Simulation summary

An O atom (neighbours Ga at 1.85 Å (which has 4 O), Zn at 1.95 Å (5 O), Zn at 2.08 Å (5 O), Zn at 2.43 Å (4 O); 2.82 Å from the defect) at an O vacancy holding two H (charge 0; as two H on metals; the missing O was bonded to 2 In, 1 Ga and 1 Zn; nearest metals In at 2.0 Å, In at 2.2 Å, Ga at 2.3 Å, Zn at 2.8 Å and Ga at 3.3 Å) in amorphous mixed oxide of indium, gallium and zinc in the atomic proportions 3:1:2 was studied in r2SCAN ΔSCF (remark: not checked against measurements; a learned potential made the glass; includes a lasting rearrangement of the glass), where its core-level O 1s binding-energy shift (relative to its element's mean in the defect-free film) equals 0.15 eV. Within r2SCAN ΔSCF, an O atom (neighbours Ga at 1.83 Å (which has 4 O), Zn at 1.88 Å (3 O), Zn at 1.95 Å (4 O)) in non-crystalline Ga-Zn oxide of metal composition Ga:Zn = 1:1 (defect-free, quenched sample 3) (remark: not checked against measurements; a learned potential made the glass) is found to have a core-level O 1s binding-energy shift (relative to its element's mean in the defect-free film) of -0.11 eV. Within HSE06 ΔSCF on r2SCAN geometries, an O atom (neighbours Ga at 1.88 Å (which has 5 O), Zn at 1.97 Å (4 O), Zn at 2.01 Å (4 O), Ga at 2.06 Å (5 O)) in amorphous mixed oxide of indium, gallium and zinc in the atomic proportions 2:3:1 (defect-free, quenched sample 5) (remark: not checked against measurements; a learned potential made the glass) is found to have a core-level O 1s binding-energy shift (relative to its element's mean in the defect-free film) of 0.26 eV. An O atom (in O2; bonded to O, and to N of the surface) of reacted O2 (split into O (on N) and O (on Si)) on a-Si3N4 carrying 4.3 F and 4.3 NH per square nanometre (coverage 0.86 per nm²) was studied in PBEsol ΔSCF on r2SCAN+rVV10 geometries (remark: not checked against measurements; one small patch, and a learned potential made the glass; the surface is metastable, as it has a lower form; other products may be lower; less sure, as electrons probably drifted into a level that the hole pulls down), where its core-level O 1s binding-energy shift (relative to O bonded to 2 H in gaseous H2O) equals -1.15 eV. An O atom (bonded to 2 Al at 1.84 to 1.85 Å and 1 In at 2.13 Å; 3.7 Å from the defect's centre; 1.6 Å into the amorphous Al2O3 from the interface) at an O vacancy with added 2 H (charge +4; 0.3 Å into the amorphous InGaZn4O7 from the interface) in a stack of all-amorphous Al2O3-on-InGaZn4O7 stack was studied in r2SCAN ΔSCF on HSE06 geometries (remark: atoms' shifts narrowly missed their lab check; one small model of the interface; includes a wider rearrangement of the stack; an unsure alignment; atoms move off their sites; the passivant doesn't stay bonded at the defect), where its core-level O 1s binding-energy shift (relative to the mean line inside the amorphous Al2O3 without the defect) equals 0.62 eV. An O atom (bonded to 1 H at 0.97 Å and 2 Si at 1.79 to 1.80 Å; bonded to the added H; 0.5 Å into the amorphous SiO2 from the interface) at N on C's site with added H (charge +2; 0.5 Å into the 4H-SiC from the interface) in a stack of SiO2/4H-SiC(11-20) was studied in PBEsol ΔSCF on HSE06 geometries (remark: atoms' shifts narrowly missed their lab check; one small model of the interface), where its core-level O 1s binding-energy shift (relative to the same atom without the defect) equals 4.10 eV, its initial-state part of the O 1s shift (relative to the same atom without the defect) equals 3.80 eV and its final-state (screening) part of the O 1s shift (relative to the same atom without the defect) equals 0.30 eV. An O atom (neighbours Ga at 1.87 Å (which has 4 O), Ga at 1.93 Å (4 O), Ga at 1.95 Å (5 O); 2.26 Å from the defect) at an O vacancy (charge 0; the missing O was bonded to 1 In and 2 Ga; nearest metals Ga at 1.6 Å, Ga at 2.1 Å, In at 2.2 Å, Ga at 3.0 Å and Ga at 3.3 Å) in non-crystalline In-Ga oxide of metal composition In:Ga = 1:5 was studied in HSE06 ΔSCF on r2SCAN geometries (remark: not checked against measurements; a learned potential made the glass), where its core-level O 1s binding-energy shift (relative to its element's mean in the defect-free film) equals 0.40 eV. Within PBEsol ΔSCF on r2SCAN geometries, a missing O atom next to La-site Y in A-type lanthana (charge +2, on the O site with 4 La at 2.37 to 2.45 Å, atom: O with 1 Y at 2.39 Å and 5 La at 2.67 to 3.03 Å, 2.4 Å from the defect) (remark: such values missed their lab check) is found to have a core-level O 1s binding-energy shift (relative to the same site in the perfect crystal) of 0.26 eV and a core-level O 1s binding-energy shift (relative to the mean over O's sites in the perfect crystal) of 0.00 eV. Within PBEsol ΔSCF on HSE06 geometries, an O atom (bonded to 2 Si at 1.62 to 1.63 Å with an angle of 146°; 4.3 Å from the defect's centre; 3.6 Å into the amorphous SiO2 from the interface) at an O vacancy (charge +2; 6.2 Å into the amorphous SiO2 from the interface) in a stack of monoclinic HfO2(001)/amorphous SiO2 stack (remark: atoms' shifts narrowly missed their lab check; one small model of the interface; includes a wider rearrangement of the stack; atoms move off their sites; includes this model's interface dipole; not converged with the cell's size) is found to have a core-level O 1s binding-energy shift (relative to the mean line inside the monoclinic HfO2 without the defect) of 2.18 eV and an initial-state part of the O 1s shift (relative to the mean line inside the monoclinic HfO2 without the defect) of 0.70 eV. Within PBEsol ΔSCF on HSE06 geometries, an O atom (bonded to 1 Al at 1.79 Å, 1 Ga at 1.80 Å and 1 In at 2.23 Å; 2.4 Å from the defect's centre; 0.4 Å into the amorphous InGaZnO4 from the interface) at an O vacancy (charge +2; 0.2 Å into the amorphous InGaZnO4 from the interface) in a stack of all-amorphous Al2O3-on-InGaZnO4 stack (remark: atoms' shifts narrowly missed their lab check; one small model of the interface; includes a wider rearrangement of the stack; not converged with the cell's size) is found to have a core-level O 1s binding-energy shift (relative to the mean line inside the amorphous InGaZnO4 without the defect) of 0.79 eV and an initial-state part of the O 1s shift (relative to the mean line inside the amorphous InGaZnO4 without the defect) of 0.11 eV. Within r2SCAN ΔSCF on r2SCAN+rVV10 geometries, an O atom (bonded to C and Hf; O-C 1.43 Å, O-Hf 1.97 Å; one of 2 alike) of intact adsorbed Hf(OtBu)4 on amorphous Al2O3 with 7.2 OH per nm² (coverage 0.45 per nm²) (remark: not checked against measurements; one small patch, and a learned potential made the glass; the surface is metastable, as it has a lower form; partly dissociated, with a bond stretched by over 18%; a bond of the surface opens) is found to have a core-level O 1s binding-energy shift (relative to O bonded to C and Hf in gaseous Hf(OtBu)4) of -0.80 eV, an initial-state part of the O 1s shift (relative to O bonded to C and Hf in gaseous Hf(OtBu)4) of -0.07 eV and a final-state (screening) part of the O 1s shift (relative to O bonded to C and Hf in gaseous Hf(OtBu)4) of -0.73 eV. An O atom (bonded to 2 Si at 1.60 to 1.71 Å with an angle of 140°; 3.0 Å from the defect's centre; 1.8 Å into the amorphous SiO2 from the interface) at interstitial O (charge -1; spin moment 1 μB; 4.1 Å into the amorphous SiO2 from the interface) in a stack of SiO2 on Si(001) under 1.5% biaxial compression was studied in r2SCAN ΔSCF on HSE06 geometries (remark: atoms' shifts narrowly missed their lab check; one small model of the interface; the mean of any spin-split line; includes a wider rearrangement of the stack; atoms move off their sites; a lower structure may be missing; not converged with the cell's size), where its core-level O 1s binding-energy shift (relative to the same atom without the defect) equals -1.76 eV. Within PBEsol ΔSCF on r2SCAN geometries, Hf-site Zr next to Hf-site Si in baddeleyite-type hafnia (charge 0, atom: O with 1 Si at 1.70 Å, 1 Zr at 2.37 Å and 2 Hf at 2.43 to 2.77 Å, 1.7 Å from the defect) (remark: such values missed their lab check) is found to have a core-level O 1s binding-energy shift (relative to the same site in the perfect crystal) of 0.25 eV and a core-level O 1s binding-energy shift (relative to the mean over O's sites in the perfect crystal) of 0.49 eV. Within HSE06 ΔSCF on r2SCAN geometries, interstitial H next to Be-site B in alpha-beryllia (charge -2, atom: O with 3 Be at 1.57 to 1.67 Å and 1 B at 1.59 Å, 1.6 Å from the defect) (remark: such values missed their lab check) is found to have a core-level O 1s binding-energy shift (relative to the perfect crystal) of -1.19 eV. Within LAK ΔSCF on r2SCAN geometries, an O atom (of a hydroxyl; neighbours Ga at 1.95 Å (which has 3 O), In at 2.16 Å (5 O); H at 1.015 Å; 1.02 Å from the defect) at interstitial H (charge -1; as a hydroxyl; nearest metals Ga at 2.3 Å, In at 2.4 Å, Ga at 2.6 Å, In at 2.6 Å and In at 3.4 Å) in non-crystalline In-Ga oxide of metal composition In:Ga = 3:1 (remark: a learned potential made the glass; it may ionize in a larger cell; metals trap two of the electrons, and in HSE06 such forms are almost never as stable as charge +1; without the cell's charged background, about 0.2 eV higher per unit of positive charge) is found to have a core-level O 1s binding-energy shift (relative to its element's mean in the defect-free film) of 0.45 eV. Within PBEsol ΔSCF on HSE06 geometries, an O atom (bonded to 2 Si at 1.60 to 1.66 Å with an angle of 134°; 3.4 Å from the defect's centre; 1.5 Å into the amorphous SiO2 from the interface) at a Ge dangling bond (backed by two Ge and one Si) (charge -1; 0.3 Å into the Si0.25Ge0.75 from the interface) in a stack of SiO2 on fully relaxed (001) Si0.25Ge0.75 (remark: atoms' shifts narrowly missed their lab check; one small model of the interface; the alloy is an ordered stand-in) is found to have a core-level O 1s binding-energy shift (relative to the same atom without the defect) of -0.65 eV, an initial-state part of the O 1s shift (relative to the same atom without the defect) of -0.58 eV and a final-state (screening) part of the O 1s shift (relative to the same atom without the defect) of -0.07 eV. An O atom (neighbours Ga at 1.85 Å (which has 4 O), Zn at 1.97 Å (3 O), In at 2.10 Å (5 O); 2.73 Å from the defect) at an O vacancy holding one H (charge +1; as H on metal; the missing O was bonded to 1 In and 2 Zn; nearest metals Zn at 1.7 Å, Zn at 1.7 Å, Zn at 2.8 Å, In at 3.0 Å and In at 3.3 Å) in amorphous In-Ga-Zn oxide (In:Ga:Zn = 1:1:4) was studied in r2SCAN ΔSCF (remark: not checked against measurements; a learned potential made the glass; includes a lasting rearrangement of the glass; without the cell's charged background, about 0.2 eV higher per unit of positive charge), where its core-level O 1s binding-energy shift (relative to its element's mean in the defect-free film) equals -0.46 eV. Within LAK ΔSCF on r2SCAN geometries, an O atom (of a hydroxyl; neighbours In at 2.06 Å (which has 6 O), In at 2.12 Å (6 O); H at 0.999 Å; 1.0 Å from the defect) at interstitial H (charge -1; as a hydroxyl; nearest metals Zn at 2.6 Å, In at 2.6 Å, In at 2.9 Å, In at 2.9 Å and In at 3.0 Å) in amorphous mixed oxide of indium, gallium and zinc in the atomic proportions 2:1:2 (remark: a learned potential made the glass; it may ionize in a larger cell; metals trap two of the electrons, and in HSE06 such forms are almost never as stable as charge +1; without the cell's charged background, about 0.2 eV higher per unit of positive charge) is found to have a core-level O 1s binding-energy shift (relative to its element's mean in the defect-free film) of 0.21 eV. Within HSE06 ΔSCF, an O atom (bonded to 2 Al at 1.72 to 1.76 Å with an angle of 139°; 3.2 Å from the defect's centre; 1.9 Å into the amorphous Al2O3 from the interface) at a Si dangling bond (backed by three Si) with P in place of the Si (charge 0; 0.7 Å into the Si from the interface) in a stack of Al2O3/Si(001) stack (remark: atoms' shifts narrowly missed their lab check; one small model of the interface) is found to have a core-level O 1s binding-energy shift (relative to the mean line inside the amorphous Al2O3 without the defect) of -2.23 eV. An O atom (neighbours Ga at 1.88 Å (which has 4 O), Ga at 1.90 Å (3 O), Zn at 2.03 Å (4 O), Ga at 2.21 Å (5 O); 2.71 Å from the defect) at interstitial H (charge -1; as H on metal; nearest metals Ga at 1.5 Å, Ga at 2.7 Å, Ga at 2.8 Å, Ga at 3.2 Å and Zn at 3.4 Å) in non-crystalline Ga-Zn oxide of metal composition Ga:Zn = 5:1 was studied in HSE06 ΔSCF on r2SCAN geometries (remark: not checked against measurements; a learned potential made the glass; usually not the lowest form at this charge; without the cell's charged background, about 0.2 eV higher per unit of positive charge), where its core-level O 1s binding-energy shift (relative to its element's mean in the defect-free film) equals 0.56 eV. Within r2SCAN ΔSCF, an O atom (neighbours Ga at 1.80 Å (which has 4 O), Ga at 1.83 Å (4 O), Zn at 1.94 Å (4 O)) in amorphous In-Ga-Zn oxide (In:Ga:Zn = 1:2:1) (defect-free, quenched sample 5) (remark: not checked against measurements; a learned potential made the glass) is found to have a core-level O 1s binding-energy shift (relative to its element's mean in the defect-free film) of 0.22 eV. An O atom (neighbours Zn at 2.04 Å (which has 4 O), In at 2.12 Å (5 O), In at 2.31 Å (5 O); 2.66 Å from the defect) at interstitial H (charge -1; as H on metal; nearest metals In at 1.9 Å, In at 2.0 Å, In at 2.2 Å, In at 3.0 Å and Zn at 3.3 Å) in non-crystalline In-Zn oxide of metal composition In:Zn = 2:1 was studied in HSE06 ΔSCF on r2SCAN geometries (remark: not checked against measurements; a learned potential made the glass; usually not the lowest form at this charge; includes a lasting rearrangement of the glass; without the cell's charged background, about 0.2 eV higher per unit of positive charge), where its core-level O 1s binding-energy shift (relative to its element's mean in the defect-free film) equals -0.83 eV. An O atom (of a hydroxyl; neighbours Ga at 2.00 Å (which has 5 O), In at 2.19 Å (5 O), In at 2.40 Å (6 O); H at 0.986 Å; 0.99 Å from the defect) at interstitial H (charge +1; as a hydroxyl; nearest metals Ga at 2.5 Å, In at 2.6 Å, Ga at 2.6 Å, In at 2.7 Å and In at 2.9 Å) in non-crystalline In-Ga oxide of metal composition In:Ga = 1:2 was studied in r2SCAN ΔSCF (remark: a learned potential made the glass; without the cell's charged background, about 0.2 eV higher per unit of positive charge), where its core-level O 1s binding-energy shift (relative to its element's mean in the defect-free film) equals 1.67 eV. Si on Al's site next to a vacancy of O in rhombohedral LaAlO3 (R-3c) (charge +1, atom: O with 1 Si at 1.83 Å, 1 Al at 1.99 Å and 4 La at 2.58 to 2.80 Å, 1.8 Å from the defect) was studied in HSE06 ΔSCF on r2SCAN geometries (remark: such values missed their lab check), where its core-level O 1s binding-energy shift (relative to the perfect crystal) equals 0.36 eV.